Computed values

gaseous RuF2Cl⁺, quintet, cation of: chlorodifluororuthenium
functional: r2SCAN-D4//ωB97X-D3(BJ)
remark: the singlet is spin-contaminated, so the true gap may differ much; a ground state's spin is unsure
quintet-to-singlet electronic energy change: 0.50 eV

bare Mo(110), reaction MoCl5 → MoCl4* + Cl* at a full inhibitor layer of bis(dimethylamino)dimethylsilane (bound by SiMe2(NMe2)2 → SiC6H17N2* + ½ H2; 2.0 per nm²), 1.54 nm² cell, gas at 10 Pa
functional: transition-state theory on r2SCAN+rVV10
remark: not checked against measurements; from a constrained structure, not a true saddle; other bonds change too; the adsorbed precursor is ionized, so this holds only at about one per cell; the inhibitors move aside, over an unknown barrier; with estimated vibrations
log10 of the net turnover frequency in s⁻¹ at 250 °C, neglecting competing reactions: 4.1
log10 of the net turnover frequency in s⁻¹ at 400 °C, neglecting competing reactions: 4.1
log10 of the net turnover frequency in s⁻¹ at 550 °C, neglecting competing reactions: 4.0

B segregant at the N-terminated Mo(110)/WC-type TaN(0001) coincidence interface, preferred site, area per solute 1.05 nm², surface cell ratio 15:14, relative rotation 0.4°, residual TaN strain 1.4% / -0.7%
functional: r2SCAN
remark: an idealized interface, with no sites tried inside the TaN
d_min(B-Mo) at the B solute: 2.09 Å
Bader charge on the B solute atom: -1.17 e
Voronoi volume VV of solute B: 9.6 Å³

amorphous mixed oxide of indium, gallium and zinc in the atomic proportions 1:3:6, O atom (bonded to 1 Ga and 2 Zn; 3.78 Å from the defect) at interstitial H (charge -1; as a hydroxyl; nearest metals Zn at 2.4 Å, Ga at 2.4 Å, Zn at 2.6 Å, Ga at 2.9 Å and Zn at 3.2 Å)
functional: LAK on r2SCAN geometries
remark: such values missed their lab check; a learned potential made the glass; it may ionize in a larger cell; metals trap two of the electrons, and in HSE06 such forms are almost never as stable as charge +1
¹⁷O quadrupole coupling constant (C_Q): 5.59 MHz

W(110) (clean surface), Mo atom (in Cl4Mo; bonded to 4 Cl, and to 2 W of the surface) of the adsorbed product of the step MoCl5 → MoCl4* + Cl*, surface coverage 0.88 nm⁻²
functional: PBEsol ΔSCF on r2SCAN+rVV10 geometries
remark: not checked against measurements; the product may have lower forms; less sure for a transition metal in a compound
Mo 3d5/2 binding energy plus the adsorbate-free surface's work function minus the 3d5/2 binding energy of Mo bonded to 6 C in gaseous molybdenum hexacarbonyl: -2.08 eV

interstitially incorporated K in amorphous Ti₃₇Al₂₇C₃₆, initial guess: largest voids, structure relaxed, mean across sites
functional: r2SCAN
remark: not checked against measurements; a learned potential made the glass; the glass settled further at some sites
solution energy relative to bulk K: 2.91 eV

B_Al at the 180° (10-10) domain wall in wurtzite AlN, zigzag IDB*, +2% biaxial strain perpendicular to c, q = 0, 93 Å² of wall per defect
functional: LDA on r2SCAN+rVV10 geometries
remark: not checked against measurements
Eb to the domain wall (positive if attractive): 0.078 eV
absolute energy difference between the two domains: 0.000 eV

MoSi₂ [I4/mmm], freestanding 1.81-nm-thick (110)-oriented thin film, [1-1-1] transport, 8 ML slab, 300 K
functional: PBEsol + non-self-consistent spin-orbit coupling on rescaled r2SCAN geometries
remark: not checked against measurements
G_ball/W: 6.87 G₀/nm
conductance per unit cross-section in the ballistic limit: 0.294 ×10¹⁵ S/m²
per-area ballistic conductance ratio (G/A)/(G/A)_bulk: 1.90
conductivity relative to bulk at the same constant relaxation time: 1.04

3C-SiC, Cl-for-C substitution, net charge +1 e
functional: r2SCAN
onsite force constant Φii of the chlorine atom along any direction: 9.5 eV/Å²

SiO2 on Si(001) (model 2), Si dangling bond (backed by three Si, a model of the Pb1 centre) near the interface, 1.1 Å into the Si from interface 2
functional: TASK
remark: one site in one model; one charge is only metastable; the same calculation in HSE06 failed its lab check
E(+1/0) − EV, with EV of Si: -0.22 eV

Rh [Fm-3m], freestanding 1.1-nm-thick (111)-oriented thin film, 5 atomic planes, ordered array of 8 O adatoms per nm² on the upper surface, at 300 K, current flow in the [10-1] direction
functional: r2SCAN
remark: not checked against measurements; magnetic here, unlike the bulk, perhaps spuriously; functionals differ widely on its moments
G_ball/W: 21.4 G₀/nm
conductance per unit cross-section in the ballistic limit: 1.51 ×10¹⁵ S/m²
per-area ballistic conductance ratio (G/A)/(G/A)_bulk: 0.654
conductivity relative to bulk at the same constant relaxation time: 0.452
majority-spin fraction of the ballistic conductance: 49 %
ballistic conductance normalised by that of the bare film for the same transport direction: 0.854

gaseous SiH3(Me-amd), Me-amd: N,N'-dimethylacetamidinato
functional: PBE0-D3(BJ)
smallest Si-H interatomic distance, central atom to ligand: 1.481 Å
longest silicon-hydrogen distance from centre to ligand: 1.496 Å
smallest Si-N interatomic distance, central atom to ligand: 1.762 Å
longest silicon-nitrogen distance from centre to ligand: 2.534 Å
IAO charge on the central Si: 0.77 e
QTAIM charge on the central Si: 2.82 e